Crystal, Symmetry, Theory, "Energy of mixing ΔE_mix (reference states: CeIrGa3 and LaIrGa3, both in space group I4mm) [meV per atom]"
LaCeIr2Ga6, Amm2, r2SCAN meta-GGA, 5.479